DFT results

DFT-r2SCAN gives monoclinic Mg₂CdZnSe₄ (space group No. 8) (+1.6% biaxial strain in the (001) plane, other dimensions held) a lowest optical phonon at the zone centre (negative if imaginary) of 47.84 cm⁻¹, a mean electronic relative permittivity of 5.199 and a long-wavelength refractive index (mean over directions) of 2.280.

MACE-MPA-0 (machine-learned potential) gives tetragonal Ti₂IrAg (space group No. 123) (remark: without LO-TO splitting) a highest zone-center phonon frequency of 255 cm⁻¹.